DFT results

- the reaction TiCl4* + AlCl3* → AlCl4* + TiCl3* on Al-terminated γ-TiAl(110): rev-vdW-DF2 (remark: this method missed its lab check; close to its periodic image, so may depend on the cell's size) E_TS − E_IS, with the reactants adsorbed separately as the initial state 0.93 eV
- reaction CH₃C(N)NCHO* + O* → CH₃C(N)NCO* + OH* on the Cu(111) surface: rev-vdW-DF2 (remark: this method missed its lab check) E_TS − E_IS, with the reactants adsorbed separately as the initial state 1.36 eV
- reaction MoCp2* + H* → Mo(Cp)* + CpH* on Mo(110): optB88-vdW//rev-vdW-DF2 (remark: the same calculation in rev-vdW-DF2 missed its lab check; the saddle is only one stage's, and another may be higher; DFT didn't follow the whole path) E_TS − E_IS, with the reactants adsorbed separately as the initial state 1.53 eV
- reaction CH₃C(C)C(CH)CH₂* + O* → CH₃C(C)C(C)CH₂* + OH* on the Ru(10-15) surface: RPBE//rev-vdW-DF2 E_TS − E_IS, with the reactants adsorbed separately as the initial state 1.48 eV
- reaction RhCp(CO)2* + O* → Rh(CO)2* + cyclo[CH(O)CHCHCHCH]* on Rh(111) precovered with 5.1 O per nm², slab area 1.57 × 10⁻¹⁴ cm² per cell: rev-vdW-DF2 (remark: this method missed its lab check on clean surfaces' barriers; the barrier may be too low, as DFT didn't follow the whole path; DFT didn't follow the whole path) E_TS − E_IS, with the reactants adsorbed separately as the initial state 2.32 eV
- reaction Sc(acac)3* + H* → Sc(acac)2* + Hacac* on Al/Sc-terminated Al3Sc(111), Hacac: acetylacetone (enol), acac: acetylacetonate: r2SCAN+rVV10//rev-vdW-DF2 (remark: the same calculation in rev-vdW-DF2 missed its lab check; DFT didn't follow the whole path) E_TS − E_IS, with the reactants adsorbed separately as the initial state 2.11 eV
- reaction CH₃C(O)O* + O* → CH₂C(O)O* + OH* on the Ir(111) surface: r2SCAN+rVV10//rev-vdW-DF2 (remark: the same calculation in rev-vdW-DF2 missed its lab check) E_TS − E_IS, with the reactants adsorbed separately as the initial state 1.81 eV
- conversion of MoNCl* and H* to MoN* and HCl* on the mixed Mo–N termination of β-Mo₂N(001): RPBE//rev-vdW-DF2 (remark: probably too high; only an estimate, as no saddle converged) E_TS − E_IS, with the reactants adsorbed separately as the initial state 4.51 eV
- Ti(C₂H₅)Br₃(a) + H(a) → TiBr₃(a) + C₂H₆(a) on Al₃Ti(110) (Al-terminated): rev-vdW-DF2 (remark: this method missed its lab check) E_TS − E_IS, with the reactants adsorbed separately as the initial state 0.84 eV
- conversion of NH* + O* to OH* + N* over PtSi(011) with Si termination (b the shortest axis, c the longest): rev-vdW-DF2 (remark: this method missed its lab check; the surface itself rearranges; the barrier may be too low, as DFT didn't follow the whole path) E_TS − E_IS, with the reactants adsorbed separately as the initial state 1.14 eV
- the reaction ScCp2Cl* + H* → ScCpCl* + CpH* on Sc/Si-terminated ScSi(010) (axes c < a < b): r2SCAN+rVV10//rev-vdW-DF2 (remark: the same calculation in rev-vdW-DF2 missed its lab check; the saddle is only one stage's, and another may be higher; DFT didn't follow the whole path) E_TS − E_IS, with the reactants adsorbed separately as the initial state 1.46 eV
- reaction Ru(Me-amd)2* + H* → Ru(Me-amd)* + HMe-amd* on Al-terminated RuAl(100), HMe-amd: N,N'-dimethylacetamidine, Me-amd: N,N'-dimethylacetamidinate: RPBE//rev-vdW-DF2 (remark: only an estimate, as no saddle converged) E_TS − E_IS, with the reactants adsorbed separately as the initial state 1.96 eV
- the reaction Ti(NH)F3* + H* → Ti(NH)F2* + HF* on N/Ti-terminated TiN(100): RPBE//rev-vdW-DF2 (remark: freeing the products takes more than this barrier; only an estimate, as no saddle converged; a reactant or product has no intact minimum) E_TS − E_IS, with the reactants adsorbed separately as the initial state 1.57 eV
- reaction SiCH₃* + H* → CH₄* + Si* on Si-terminated CoSi₂(111): rev-vdW-DF2 (remark: this method missed its lab check) E_TS − E_IS, with the reactants adsorbed separately as the initial state 2.38 eV
- the reaction H2O2* + Cl* → OOH* + HCl* on Ni(111): RPBE//rev-vdW-DF2 (remark: only an estimate, as no saddle converged; a reactant or product has no intact minimum) E_TS − E_IS, with the reactants adsorbed separately as the initial state 1.13 eV
- the reaction TiBr4* + SiH3* → TiBr3* + SiH3Br* on Si-terminated C49-TiSi2(021) (axes a < c < b): r2SCAN+rVV10//rev-vdW-DF2 (remark: the same calculation in rev-vdW-DF2 missed its lab check; the barrier may be too low, as DFT didn't follow the whole path; a lower minimum lies just before the saddle; DFT didn't follow the whole path) E_TS − E_IS, with the reactants adsorbed separately as the initial state 0.82 eV
- reaction HCl* + O* → OH* + Cl* on Co(0001): optB88-vdW//rev-vdW-DF2 (remark: the same calculation in rev-vdW-DF2 missed its lab check; the path may rise further; only an estimate, as no saddle converged) E_TS − E_IS, with the reactants adsorbed separately as the initial state 0.09 eV
- reaction Ta(N(CH3)2)* + H* → Ta* + HN(CH3)2* on Si-terminated TaSi2(10-12): optB88-vdW//rev-vdW-DF2 (remark: the same calculation in rev-vdW-DF2 missed its lab check; the saddle is only one stage's, and another may be higher; DFT didn't follow the whole path) E_TS − E_IS, with the reactants adsorbed separately as the initial state 1.85 eV
- reaction CH₃CO* + O* → CH₂CO* + OH* on the W(110) surface: optB88-vdW//rev-vdW-DF2 (remark: the same calculation in rev-vdW-DF2 missed its lab check) E_TS − E_IS, with the reactants adsorbed separately as the initial state 1.55 eV
- the reaction TaF5* + H* → TaF4* + HF* on Al-terminated Al3Ta(110): RPBE//rev-vdW-DF2 (remark: the saddle has no imaginary mode on a rigid slab) E_TS − E_IS, with the reactants adsorbed separately as the initial state 1.63 eV
- reaction Ir(CH₃)F₅* + H* → IrF₅* + CH₄* on the Al/Ir-terminated IrAl(110) surface: r2SCAN+rVV10//rev-vdW-DF2 (remark: the same calculation in rev-vdW-DF2 missed its lab check; only an estimate, as no saddle converged) E_TS − E_IS, with the reactants adsorbed separately as the initial state 1.18 eV
- c-[C(CH₂)CCHCHCH]* + O* → c-[C(CH)CCHCHCH]* + OH* on Pt(111): r2SCAN+rVV10//rev-vdW-DF2 (remark: the same calculation in rev-vdW-DF2 missed its lab check) E_TS − E_IS, with the reactants adsorbed separately as the initial state 1.86 eV
- the reaction Cu(dmap)2* + H* → Cu(dmap)* + Hdmap* on Al-terminated θ-CuAl2(001), Hdmap: 1-dimethylamino-2-propanol, dmap: 1-dimethylamino-2-propoxide: rev-vdW-DF2 (remark: this method missed its lab check; an earlier saddle may be higher) E_TS − E_IS, with the reactants adsorbed separately as the initial state 1.23 eV
- Co(tmeda)Cl₂ + AlI₃ → Co(tmeda)Cl + AlClI₃ with each species adsorbed on Al/Co-terminated CoAl(110), tmeda: tetramethylethylenediamine: RPBE//rev-vdW-DF2 (remark: may include the slab's own magnetism; an adsorbate has partly split; only an estimate, as no saddle converged; further bonds break past the saddle) E_TS − E_IS, with the reactants adsorbed separately as the initial state 0.42 eV